{"compound": "BiPtTe", "space_group": "Pmn21", "method": "r2SCAN+rVV10", "real part of the dielectric function at 633 nm": 3.5, "imaginary relative permittivity (2nk) at 633 nm": 25}
{"compound": "orthorhombic TiCu7Al5", "space_group": "Imm2", "method": "DFT-r2SCAN", "real part of the dielectric function at 633 nm": -4.6, "imaginary relative permittivity (2nk) at 633 nm": 23}
{"compound": "monoclinic TiPd8Ge2", "space_group": "C2/m", "method": "DFT-r2SCAN", "real part of the dielectric function at 633 nm": -2.4, "imaginary relative permittivity (2nk) at 633 nm": 29}
{"compound": "ScRh3Zn2", "space_group": "P-3m1", "method": "DFT-r2SCAN", "real part of the dielectric function at 633 nm": 0.24, "imaginary relative permittivity (2nk) at 633 nm": 18}
{"compound": "cubic ScCoRhSn", "space_group": "F-43m", "method": "DFT-r2SCAN", "real part of the dielectric function at 633 nm": 6.5, "imaginary relative permittivity (2nk) at 633 nm": 15}
{"compound": "orthorhombic Mg3Ga8", "space_group": "Immm", "method": "DFT-r2SCAN", "real part of the dielectric function at 633 nm": -0.68, "imaginary relative permittivity (2nk) at 633 nm": 32}
{"compound": "Ti6MnGe2", "space_group": "P-62m", "method": "DFT-r2SCAN", "real part of the dielectric function at 633 nm": -0.27, "imaginary relative permittivity (2nk) at 633 nm": 20}
{"compound": "tetragonal VGa3", "space_group": "I4/mmm", "method": "DFT-r2SCAN", "real part of the dielectric function at 633 nm": 22, "imaginary relative permittivity (2nk) at 633 nm": 21}
{"compound": "tetragonal BaAg2Zn4", "space_group": "I4/mmm", "method": "DFT-r2SCAN", "real part of the dielectric function at 633 nm": -3.8, "imaginary relative permittivity (2nk) at 633 nm": 24}
{"compound": "orthorhombic YCu2Zn10", "space_group": "Fmmm", "method": "DFT-r2SCAN", "real part of the dielectric function at 633 nm": -6.4, "imaginary relative permittivity (2nk) at 633 nm": 22}
{"compound": "tetragonal FeRhPd6", "space_group": "P4/mmm", "method": "DFT-r2SCAN", "real part of the dielectric function at 633 nm": -15, "imaginary relative permittivity (2nk) at 633 nm": 28}
{"compound": "tetragonal Zr12AuIn3", "space_group": "P4/mmm", "method": "DFT-r2SCAN", "real part of the dielectric function at 633 nm": -6.2, "imaginary relative permittivity (2nk) at 633 nm": 20}
{"compound": "rhombohedral Mg4Ni3Rh", "space_group": "R-3m", "method": "DFT-r2SCAN", "real part of the dielectric function at 633 nm": -11, "imaginary relative permittivity (2nk) at 633 nm": 13}
{"compound": "trigonal Y2ZnGa3", "space_group": "P3m1", "method": "DFT-r2SCAN", "real part of the dielectric function at 633 nm": 6.6, "imaginary relative permittivity (2nk) at 633 nm": 21}
{"compound": "hexagonal Sc6PtSn2", "space_group": "P-62m", "method": "DFT-r2SCAN", "real part of the dielectric function at 633 nm": 1.7, "imaginary relative permittivity (2nk) at 633 nm": 12}
{"compound": "tetragonal TiIr4Zn2Sn", "space_group": "P4/mmm", "method": "DFT-r2SCAN", "real part of the dielectric function at 633 nm": 13, "imaginary relative permittivity (2nk) at 633 nm": 24}
{"compound": "tetragonal CaRuPF", "space_group": "P4/nmm", "method": "DFT-r2SCAN", "real part of the dielectric function at 633 nm": 13, "imaginary relative permittivity (2nk) at 633 nm": 11}
{"compound": "tetragonal CuAg2Au", "space_group": "I4/mmm", "method": "DFT-r2SCAN", "real part of the dielectric function at 633 nm": -13, "imaginary relative permittivity (2nk) at 633 nm": 2.9}
{"compound": "rhombohedral Ba2Pd6ZnB", "space_group": "R-3m", "method": "DFT-r2SCAN", "real part of the dielectric function at 633 nm": 3.7, "imaginary relative permittivity (2nk) at 633 nm": 24}
{"compound": "tetragonal La2HfIr4Ge3", "space_group": "P-4m2", "method": "DFT-r2SCAN", "real part of the dielectric function at 633 nm": 8.4, "imaginary relative permittivity (2nk) at 633 nm": 14}
{"compound": "CaAu2AlSi", "space_group": "I-4m2", "method": "DFT-r2SCAN", "real part of the dielectric function at 633 nm": -6.3, "imaginary relative permittivity (2nk) at 633 nm": 20}
{"compound": "hexagonal YVGe3", "space_group": "P63/mmc", "method": "DFT-r2SCAN", "real part of the dielectric function at 633 nm": 21, "imaginary relative permittivity (2nk) at 633 nm": 29}
{"compound": "orthorhombic Hf3TaNi2", "space_group": "Fmm2", "method": "DFT-r2SCAN", "real part of the dielectric function at 633 nm": -7.9, "imaginary relative permittivity (2nk) at 633 nm": 24}
{"compound": "tetragonal Ir3GaAl2", "space_group": "P4/mmm", "method": "DFT-r2SCAN", "real part of the dielectric function at 633 nm": 2.5, "imaginary relative permittivity (2nk) at 633 nm": 15}
{"compound": "orthorhombic YbAg2", "space_group": "Imma", "method": "DFT-r2SCAN", "real part of the dielectric function at 633 nm": -12, "imaginary relative permittivity (2nk) at 633 nm": 16}
{"compound": "ZrPtGa2", "space_group": "Cmcm", "method": "DFT-r2SCAN", "real part of the dielectric function at 633 nm": 3.1, "imaginary relative permittivity (2nk) at 633 nm": 21}
{"compound": "orthorhombic Mg3PdPt2", "space_group": "Cmmm", "method": "DFT-r2SCAN", "real part of the dielectric function at 633 nm": -10, "imaginary relative permittivity (2nk) at 633 nm": 14}
{"compound": "trigonal YScAg2Ge2", "space_group": "P3m1", "method": "DFT-r2SCAN", "real part of the dielectric function at 633 nm": 11, "imaginary relative permittivity (2nk) at 633 nm": 33}
{"compound": "monoclinic Sc6SnP2Se3", "space_group": "C2/m", "method": "DFT-r2SCAN", "real part of the dielectric function at 633 nm": 3.6, "imaginary relative permittivity (2nk) at 633 nm": 11}
{"compound": "hexagonal BaIn3", "space_group": "P63/mmc", "method": "DFT-r2SCAN", "real part of the dielectric function at 633 nm": -8.2, "imaginary relative permittivity (2nk) at 633 nm": 14}
{"compound": "ZrTa8Nb2", "space_group": "C2/m", "method": "DFT-r2SCAN", "real part of the dielectric function at 633 nm": -5.2, "imaginary relative permittivity (2nk) at 633 nm": 8.3}
{"compound": "Y4P3Se", "space_group": "I4/mmm", "method": "DFT-r2SCAN", "real part of the dielectric function at 633 nm": 7.9, "imaginary relative permittivity (2nk) at 633 nm": 4.9}